Simulation summary

With ωB97M-V//r²SCAN+rVV10, we obtain for the reaction [C5H7O2]* + HfCp(NMe2)3 → NMe2* + [C5H7O2]Hf(C5H5)(NMe2)2* (HfCp(NMe2)3 = (cyclopentadienyl)tris(dimethylamido)hafnium) at a full inhibitor layer of acetylacetone (enol) (bound by Hacac + OH* → C5H7O2* + H2O; 3.3 per nm²), less one molecule per cell, on a-HfO<sub>2</sub> (6.7 OH/nm²) (1.19 nm² surface unit cell) (remark: not checked against measurements; a higher saddle may lie on the way; from a constrained structure, not a true saddle; one patch of a glass that a learned potential made) a saddle-point energy relative to the isolated reactants of 1.76 eV and an activation energy E<sub>a</sub> referenced to the adsorbed state of 2.59 eV. With optB88-vdW//r²SCAN+rVV10, we obtain for the reaction [C11H19O2]* + Ru(tmm)(CO)3 → [C11H19O2]Ru(tmm)(CO)2* + CO (Ru(tmm)(CO)3 = tricarbonyl(trimethylenemethane)ruthenium) at a full inhibitor layer of 2,2,6,6-tetramethyl-3,5-heptanedione (enol) (bound by Hthd + OH* → C11H19O2* + H2O; 1.4 per nm²), less one molecule per cell, on a-SiO<sub>2</sub> (4.1 OH/nm²) (1.45 nm² surface unit cell) (remark: not checked against measurements; from a constrained structure, not a true saddle; one patch of a glass that a learned potential made; the slab has a lower form) a saddle-point energy relative to the isolated reactants of 3.18 eV and an activation energy E<sub>a</sub> referenced to the adsorbed state of 4.21 eV. With rev-vdW-DF2//r²SCAN+rVV10, we obtain for the reaction Hf(MeCp)2Me(OMe) → Hf(MeCp)2(OMe)* + Me* (Hf(MeCp)2Me(OMe) = methoxo(methyl)bis(methylcyclopentadienyl)hafnium) at a full inhibitor layer of acetylacetone (enol) (bound by Hacac → C5H7O2* + ½ H2; 2.7 per nm²) on clean tungsten (110) surface (1.48 nm² surface unit cell) (remark: not checked against measurements; a higher saddle may lie on the way; from a constrained structure, not a true saddle; the inhibitors move aside, over an unknown barrier) a saddle-point energy relative to the isolated reactants of 2.20 eV, an activation energy E<sub>a</sub> referenced to the adsorbed state of 2.88 eV and a ΔE<sub>TS</sub>, inhibited minus uninhibited surface, each at its best site of 4.74 eV. Calculations on the reaction O-H* + AlMe2(OiPr) → O-AlMe(OiPr)* + CH4 (AlMe2(OiPr) = isopropoxodimethylaluminium) on a-Al<sub>2</sub>O<sub>3</sub> (7.2 OH/nm²) (1.11 nm² surface unit cell) with rev-vdW-DF2//r²SCAN+rVV10 (remark: r2SCAN+rVV10 missed its lab check on barriers; one patch of a glass that a learned potential made; the slab has a lower form) yield a saddle-point energy relative to the isolated reactants of -1.60 eV. Calculations on the reaction CoCp(CO)2 → C7H4CoO2* + H* (by C-H scission; CoCp(CO)2 = dicarbonyl(cyclopentadienyl)cobalt) at a full inhibitor layer of (dimethylamino)trimethylsilane (bound by SiMe3(NMe2) → SiC5H14N* + ½ H2; 1.9 per nm²) on clean ruthenium (0001) surface (1.57 nm² surface unit cell) with optB88-vdW//r²SCAN+rVV10 (remark: not checked against measurements; the inhibitors move aside, over an unknown barrier; the top may be a constrained point on the way into the layer) yield a saddle-point energy relative to the isolated reactants of 0.46 eV and a ΔE<sub>TS</sub>, inhibited minus uninhibited surface, each at its best site of 2.88 eV. With optB88-vdW//r²SCAN+rVV10, we obtain for the reaction [C4H9S]* + TiCl4 → Cl* + [C4H9S]TiCl3 at a full inhibitor layer of butanethiol (bound by BuSH → C4H9S* + ½ H2; 5.6 per nm²), less one molecule per cell, on bare TiN(100) (1.78 nm² cell) (remark: not checked against measurements; from a constrained structure, not a true saddle; the reference layer relaxed to a lower form) a saddle-point energy relative to the isolated reactants of 0.57 eV. Calculations on the reaction [C11H19O2]* + Ru(tmm)(CO)3 → [C11H19O2]Ru(tmm)(CO)2* + CO (Ru(tmm)(CO)3 = tricarbonyl(trimethylenemethane)ruthenium) at a full inhibitor layer of 2,2,6,6-tetramethyl-3,5-heptanedione (enol) (bound by Hthd + NH2* → C11H19O2* + NH3; 1.7 per nm²) on amorphous Si3N4 with 4.3 NH2 and 4.3 NH per nm² (1.16 nm² cell) with ωB97M-V//r²SCAN+rVV10 (remark: not checked against measurements; an unconfirmed saddle; its edge-sharing tetrahedra may be unusually reactive; one patch of a glass that a learned potential made; the slab has a lower form) yield a saddle-point energy relative to the isolated reactants of 1.82 eV and an activation energy E<sub>a</sub> referenced to the adsorbed state of 2.41 eV. Calculations on the reaction O-H* + HfCl4 → O-HfCl3* + HCl at a full inhibitor layer of (dimethylamino)trimethylsilane (bound by SiMe3(NMe2) + H* → SiC3H9* + C2H7N; 2.5 per nm²) on amorphous Si<sub>2</sub>N<sub>2</sub>O (1.7 NH<sub>2</sub>/nm², 3.4 OH/nm², 3.4 NH/nm²) (1.18 nm² surface unit cell) with HSE06-D3(BJ)//r²SCAN+rVV10 (remark: not checked against measurements; from a constrained structure, not a true saddle; its edge-sharing tetrahedra may be unusually reactive; one patch of a glass that a learned potential made; the slab has a lower form) yield a saddle-point energy relative to the isolated reactants of 1.48 eV, an activation energy E<sub>a</sub> referenced to the adsorbed state of 2.16 eV and a ΔE<sub>TS</sub>, inhibited minus uninhibited surface, each at its best site of 2.55 eV. With optB88-vdW//r²SCAN+rVV10, we obtain for the reaction MoCl5 → MoCl4* + Cl* at a full inhibitor layer of acetylacetone (enol) (bound by Hacac → C5H7O2* + ½ H2; 3.3 per nm²) on clean molybdenum (110) surface (1.54 nm² surface unit cell) (remark: not checked against measurements; the top may be a constrained point on the way into the layer) a saddle-point energy relative to the isolated reactants of -0.62 eV.